Calculated properties

* hexagonal CoAuAl6 (P-6m2, hexagonal): PET-OMat-S (machine-learned potential) c11 101.6 GPa, c12 166.2 GPa, c13 54.10 GPa, c33 172.6 GPa, c44 4.60 GPa
* trigonal ScBN2 (P3m1, trigonal): MACE-MPA-0 (machine-learned potential) (remark: doubtful: the cell is unstable against strain in DFT) c11 167.4 GPa, c12 218.2 GPa, c13 139.1 GPa, c33 341.1 GPa, c44 -33.09 GPa
* C5SnN8 (I-4): PET-OMat-S (machine-learned potential) c11 132.1 GPa, c12 120.1 GPa, c13 76.36 GPa, c33 415.4 GPa, c44 65.59 GPa
* rhombohedral HgGeSbBi (R3m, rhombohedral): PET-OMAD-S (machine-learned potential) c11 37.75 GPa, c12 42.34 GPa, c13 39.55 GPa, c33 57.20 GPa, c44 11.35 GPa
* cubic LaPdCdCu (F-43m, cubic): SevenNet-0 (machine-learned potential) c11 95.46 GPa, c12 68.31 GPa, c44 -20.02 GPa
* Cu (I4/mmm): GGA-PBEsol (remark: doubtful: the cell is unstable against strain in DFT) c11 150.5 GPa, c12 175.0 GPa, c13 159.8 GPa, c33 174.8 GPa, c44 106.3 GPa
* SnGeCO (P3m1): SevenNet-0 (machine-learned potential) c11 -37.89 GPa, c12 317.9 GPa, c13 79.86 GPa, c33 144.5 GPa, c44 -270.7 GPa
* tetragonal NbZrO4 (P-4m2, tetragonal): MACE-MPA-0 (machine-learned potential) c11 314.8 GPa, c12 225.0 GPa, c13 83.54 GPa, c33 280.6 GPa, c44 -35.87 GPa
* rhombohedral Tl3SbO3 (R3m, rhombohedral): MACE-MPA-0 (machine-learned potential) c11 17.80 GPa, c12 8.75 GPa, c13 9.56 GPa, c33 23.52 GPa, c44 -2.01 GPa
* cubic Li5BiO (F-43m, cubic): MACE-MPA-0 (machine-learned potential) c11 51.21 GPa, c12 11.30 GPa, c44 -6.41 GPa
* CuSnO3 (R-3): MACE-MPA-0 (machine-learned potential) c11 216.3 GPa, c12 157.2 GPa, c13 95.69 GPa, c33 184.9 GPa, c44 -11.26 GPa
* trigonal Ba2SbI (P3m1, trigonal): GGA-PBEsol c11 29.92 GPa, c12 13.14 GPa, c13 15.52 GPa, c33 37.99 GPa, c44 -1.60 GPa
* tetragonal TlYTe2 (I4/mcm, tetragonal): DFT-LDA (remark: doubtful: the cell is unstable against strain in DFT) c11 38.00 GPa, c12 11.31 GPa, c13 17.01 GPa, c33 77.42 GPa, c44 -57.81 GPa
* LaBiTi2O6 (P4/mmm): PET-OMat-S (machine-learned potential) c11 296.8 GPa, c12 123.8 GPa, c13 122.7 GPa, c33 266.9 GPa, c44 -65.95 GPa
* tetragonal CaZrPd6B (P4mm, tetragonal): PET-OMat-S (machine-learned potential) c11 190.6 GPa, c12 99.37 GPa, c13 122.0 GPa, c33 167.1 GPa, c44 -4.26 GPa
* PbSiP2 (R3m): PET-MAD-S 1.6+D3(BJ) (machine-learned potential) c11 94.56 GPa, c12 25.63 GPa, c13 3.35 GPa, c33 29.73 GPa, c44 -1.11 GPa
* tetragonal PtAgGa4 (P4/mmm, tetragonal): SevenNet-l3i5 (machine-learned potential) c11 87.26 GPa, c12 46.87 GPa, c13 59.96 GPa, c33 63.18 GPa, c44 -25.71 GPa
* cubic IrNiSi (F-43m, cubic), fixed CoNiSi cell: PET-OMat-S (machine-learned potential) c11 336.0 GPa, c12 327.4 GPa, c44 -55.57 GPa
* tetragonal magnesium hafnate (P4mm, tetragonal): DFT-LDA (remark: doubtful: the cell is unstable against strain in DFT) c11 251.3 GPa, c12 28.31 GPa, c13 112.0 GPa, c33 179.9 GPa, c44 -95.26 GPa
* tetragonal Ga2S2Te (I4/mmm, tetragonal): PET-MAD-S 1.6 (machine-learned potential) c11 -14.43 GPa, c12 167.2 GPa, c13 65.16 GPa, c33 94.26 GPa, c44 -2.33 GPa
* WSe3 (P4/nmm): GGA-PBE (remark: doubtful) c11 72.85 GPa, c12 34.67 GPa, c13 1.21 GPa, c33 2.94 GPa, c44 -0.92 GPa
* bct tin (I4/mmm, tetragonal): PET-OMAD-S (machine-learned potential) c11 48.72 GPa, c12 54.86 GPa, c13 51.86 GPa, c33 78.21 GPa, c44 11.97 GPa
* hexagonal Pb2Bi (P6/mmm, hexagonal): PET-OMAD-S (machine-learned potential) c11 55.42 GPa, c12 59.52 GPa, c13 32.64 GPa, c33 75.35 GPa, c44 -4.79 GPa
* Pb3ZnS4 (R-3m): PBE+D3(BJ) c11 71.12 GPa, c12 69.56 GPa, c13 49.85 GPa, c33 99.12 GPa, c44 32.51 GPa
* tetragonal K2HgSiSe4 (I-4, tetragonal): PET-MAD-S 1.6 (machine-learned potential) c11 43.05 GPa, c12 30.99 GPa, c13 18.86 GPa, c33 22.68 GPa, c44 11.23 GPa
* trigonal InYO3 (P3m1, trigonal): GGA-PBEsol (remark: doubtful: the cell is unstable against strain in DFT) c11 233.2 GPa, c12 171.5 GPa, c13 108.4 GPa, c33 174.0 GPa, c44 59.17 GPa
* PtTaRu2 (Fm-3m), on the lattice of TiTaRu2: PET-OMAD-S (machine-learned potential) c11 213.1 GPa, c12 311.5 GPa, c44 131.4 GPa
* PtNiCuAl (P4mm): MACE-MPA-0 (machine-learned potential) c11 114.8 GPa, c12 173.0 GPa, c13 164.8 GPa, c33 222.6 GPa, c44 91.04 GPa
* cubic LaZn (Pm-3m, cubic): PET-OMAD-S (machine-learned potential) c11 45.09 GPa, c12 53.06 GPa, c44 29.65 GPa
* NbCo2Mo (P4mm): PET-OMat-S (machine-learned potential) c11 231.0 GPa, c12 232.4 GPa, c13 155.3 GPa, c33 282.6 GPa, c44 74.80 GPa
* SnSSe (P3m1), on the lattice of GeSSe: PBE+D3(BJ) (remark: doubtful) c11 184.3 GPa
* SrSnO2 (P4mm): GGA-PBEsol (remark: doubtful: the cell is unstable against strain in DFT) c11 83.39 GPa, c12 98.21 GPa, c13 38.97 GPa, c33 24.05 GPa, c44 26.23 GPa